DFT results

At the r²SCAN level, a (101)-oriented surface of Bi₄Nb₂O₁₁ [#2] (terminated by 2 O (out of BiO₂) over Bi (out of BiO₂) and Bi) shows a surface energy per unit area of 0.49 J m-2.